Within DFT-HSE06, low-density amorphous InGaZnO4 (4.75 g/cm³) with one O atom replaced by F (E_F at CBM, vs. ½F2 and ½O2, original O-site coordination: 1 Ga (1.82 Å) + 2 In (2.06, 2.11 Å)) (remark: a learned potential made the glass; not checked against measurements; one site in one model) is found to have an energy required to form the defect in charge state +1 of -0.57 eV. An In atom (bonded to 6 O; 3.77 Å from the defect) at an O vacancy holding two H (charge 0; as two H on metals; the missing O was bonded to 3 In; nearest metals In at 2.0 Å, In at 2.2 Å, In at 2.5 Å, Zn at 2.6 Å and In at 3.6 Å) in In-Ga-Zn oxide (amorphous, 3:1:1 metal atomic ratio) was studied in LAK on r²SCAN geometries (remark: such values missed their lab check, which had only other elements; a learned potential made the glass), where its indium-115 quadrupolar coupling C_Q equals -329 MHz. The reaction Hf(NMe2)4 → C8H23HfN4* + H* (by C-H scission; Hf(NMe2)4 = tetrakis(dimethylamido)hafnium) at a full inhibitor layer of trimethoxy(propyl)silane (bound by Si(nPr)(OMe)3 → SiC5H13O2* + CH2O* + ½ H2; 2.0 per nm²) on bare W(110) (1.48 nm² cell) was studied in r²SCAN+rVV10 (remark: not checked against measurements; an unconfirmed saddle; the inhibitors move aside, over an unknown barrier), where its transition-state level, with the zero of energy at the separated reactants equals 0.51 eV, its E_a from the adsorbed state equals 1.41 eV and its shift of the transition-state energy by the inhibitor, inhibited less uninhibited surface, each at its best site equals 4.13 eV. orthorhombic PtF6 (Pnma, No. 62) was studied in optB88-vdW//rev-vdW-DF2 (remark: open d shells are described poorly without a U; only collinear orders in a small cell were searched), where its total magnetic moment per formula unit equals 2 Bohr magnetons and its largest atom-resolved magnetic moment equals 0.83 Bohr magnetons. A Cl atom (in Cl2Si; bonded to Si, and to Co of the surface) of reacted Si2Cl6 (split into Cl3Si2 (on Co) and 3 × Cl (on Co)) on adsorbate-free Co (0001) facet (adsorbate coverage of 1.19 per nm²) was studied in r²SCAN ΔSCF on r²SCAN+rVV10 geometries (remark: its lab check passed, but had no case like this; other products may be lower), where its Cl 2p3/2 core-level binding energy (CLBE, Fermi-level reference, aligned to one measured peak) equals 198.91 eV. Within rev-vdW-DF2, AlH2 on Pt(111) (remark: a bond is so stretched that an adsorbate may be little more than its pieces) is found to have a shortest adsorbate-to-substrate Al–Pt bond distance of 2.36 Å and a shortest adsorbate-to-substrate H–Pt bond distance of 1.60 Å. Within optB88-vdW on rev-vdW-DF2 geometries, an ordered monolayer of the thiol C11H22S (R-SH → RS* + H*, R = undec-10-enyl, H* on a surface anion) on clean Cu2O(111) surface (remark: this kind of calculation missed its lab check; a non-stoichiometric surface may be more stable; at one density or more, the molecules pull a cation off the surface, and may etch it; at one density or more, includes a rearrangement of the surface) is found to have an energetically most favourable coverage on a per-molecule basis, of 3.23 and 4.84 of 3.23 molecules/nm². Within r²SCAN+rVV10, the reaction Ga(acac)2* + F* + Hacac(g) → Ga(acac)3* + HF(g) at a top Ga atom (originally bonded to 3 F and 2 O) on fluorinated β-phase Ga2O3(010) with 11.6 F per square nanometre (surface unit cell of 1.37 nm²) (remark: not checked against measurements; a state may be metastable; crowded by its periodic images; the surface is metastable, as it has a lower form) is found to have a reaction energy of the ligand uptake step of 0.62 eV. the gas-phase reaction cyclo[C(CH3)(SiH3)CHCHCHCH] → cyclo[C(CH2)CHCHCHCH] + SiH4 was studied in optB88-vdW//PBE0-D3(BJ) (remark: not checked against measurements), where its reaction enthalpy at 298 K equals 99.5 kJ/mol. Within DD-PBE0, oxygen vacancy in 1:2:1 amorphous In-Ga-Zn oxide (In:Ga:Zn cation ratio) (model 3 (171 atoms/cell)) (remark: a learned potential made the glass; not checked against measurements; corrected for the glass's own relaxation) is found to have a defect level +2/0 below E_C (positive = below the CBM), with each charge state at its minimum-energy site of 0.40 eV. the gas-phase protolysis CoCp2 + HCl → CoCpCl + CpH was studied in PW6B95-D3(BJ)//ωB97X-D3(BJ) (remark: the same calculation in ωB97M-V missed its lab check on transition metals' reaction enthalpies), where its enthalpy of reaction at 298 K equals 6.8 kJ/mol. the gas-phase ion-pair formation e⁻ + Hf(NMe2)(OH)2 → Hf(NMe2)(OH)⁺ + OH⁻ + e⁻ was studied in r²SCAN-D4//ωB97X-D3(BJ) (remark: not checked against measurements), where its thermodynamic threshold (T = 0 K) equals 9.89 eV. Within scalar-relativistic MP2, an isolated neutral Xe–Tl atom pair (pair energy minus the sum of the isolated-atom energies, lowest state found) (remark: not checked against measurements) is found to have an interaction energy at a separation of 1.1 Å of 250.1 eV. Within DFT-r2SCAN, diffusion of the interstitial H along the Σ3 (112)[1-10] symmetric tilt grain boundary in CsCl-type NiAl (remark: not checked against measurements) is found to have a segregation energy of the defect from the NiAl lattice interior (negative = trapped at the boundary) of -0.36 eV. the aqueous cleavage of the Si-O bond of Si(OH)2F-OSi(OH)3 (a cluster model of SiO2) by water (3 further explicit waters, in pure water, associative path) was studied in LC-ωPBE-D3(BJ)/SMD//B3LYP-D4 (remark: this method missed its lab check; in ωB97M-V/SMD it lies below a neighboring minimum, so is no barrier from that side), where its relative Gibbs energy of TS2 (hydrogen transfer, 25 °C, separated reactants as zero) equals 38.6 kJ/mol and its Gibbs free energy change at 25 °C from the isolated reactants to the third transition state (transfer of hydrogen) equals 46.2 kJ/mol. Within r²SCAN+rVV10, B1-phase AlN with B occupying 8.33% and Lu occupying 8.33% of cation sites (stress-free, Al40B4Lu4N48 SQS supercell, one configuration) is found to have an average Bader charge of Al of 2.53 e, an average Bader charge of Lu of 1.95 e, an average Bader charge of B of 2.25 e and an average Bader charge of N of -2.46 e. Within DFT-r2SCAN, GaN (wurtzite), Mg content 8.33% and Nb content 4.17% of cation sites (0 GPa, one Ga42Mg4Nb2N48 quasirandom supercell, lowest of the unconstrained ferroelectric switching paths found, 48 formula units) (remark: not checked against measurements) is found to have an energy barrier to polarisation reversal, ΔE_b of 105.6 meV per formula unit. imidazole adsorbed on amorphous SiO2 with 2.1 OSiMe3 and 2.1 OH per nm² (coverage 0.69 per nm², intact) was studied in r²SCAN+rVV10 (remark: distant slab atoms move, so it may depend on the cell's size; one small patch, and a learned potential made the glass; the surface is metastable, as it has a lower form), where its min. d(H···N), H-bond with surface O-H as the donor equals 1.60 Å and its maximum change in C–N bond length upon adsorption equals -0.012 Å. Within optB88-vdW//r²SCAN+rVV10, the reaction O-H* + Ru(PhEt)(Et-chd) → O-Ru(PhEt)(Et-chd·H)* (Ru(PhEt)(Et-chd) = (1-ethyl-1,4-cyclohexadiene)(ethylbenzene)ruthenium) on amorphous HfO2 film surface with an areal OH density of 6.7/nm² (1.19 nm² surface unit cell) (remark: not checked against measurements; a structure isn't fully relaxed; one patch of a glass that a learned potential made) is found to have a final-state energy with products adsorbed, relative to reactants at infinite separation of -1.10 eV. Within rev-vdW-DF2, an ordered monolayer of the carboxylic acid C5H10O2 (R-COOH → RCOO* + ½ H2, R = butyl) on Au(111) (clean surface) (packing density 3.92 molecules/nm², 2 per supercell) (remark: this kind of calculation missed its lab check; such tilts were far too large; without the herringbone reconstruction) is found to have a mean θ_tilt (tail axis to surface normal) of 62 deg. Within ωB97M-V//ωB97X-D3(BJ), gaseous GeOBr (name: bromooxogermanium) (remark: not checked against measurements; spin-contaminated) is found to have an IP_vert of 10.20 eV. An O atom (bonded to 1 H at 0.97 Å and 2 Al at 1.85 to 2.05 Å; bonded to the added H; 3.9 Å into the amorphous Al2O3 from the interface at the N face (000-1) of GaN) at interstitial H (charge +1; 3.5 Å into the amorphous Al2O3 from the interface at the N face (000-1) of GaN) in a stack of Al2O3 on GaN(0001) was studied in PBEsol ΔSCF on HSE06 geometries (remark: atoms' shifts narrowly missed their lab check; one small model of the interface; the glass has partly ordered; includes a wider rearrangement of the stack), where its defect-induced shift in the O 1s binding energy of the same atom equals 1.60 eV, its initial-state contribution to the O 1s core-level shift relative to the same atom without the defect equals 1.09 eV and its final-state (screening) contribution to the O 1s binding energy shift relative to the same atom in the defect-free structure equals 0.51 eV. A Ni-on-Si substitution (Ni_Si) in 3C-SiC (overall spin moment 2 μB when the defect charge is 0, 3 μB when it is -1) was studied in HISS, where its generalised configuration coordinate offset ΔQ between the 0 and -1 charge states equals 0.67 amu^½ Å and its maximum ionic displacement between the 0 and -1 charge states equals 0.05 Å. Se on Hf's site in free-standing monolayer 1T-HfSe2 was studied in r²SCAN+rVV10+SOC (remark: such values missed their lab check), where its transition level ε(0/2−) measured from the VBM equals 1.03 eV, its transition level ε(0/2−) measured down from the CBM equals -0.25 eV and its absolute (0/-2) transition level (vacuum level = 0) equals -4.68 eV.